Simulation summary

crystal & space group & theory & remark & excess enthalpy over a mechanical mixture of R3m CdHg₄Se₂Te₃ and R3m CdHg₄S₂Te₃ [meV atom⁻¹] \\
\hline
CdHg₄SeSTe₃ & Pm & PBE0 & doubtful: it includes the strain energy of another functional's geometry & 0.069 \\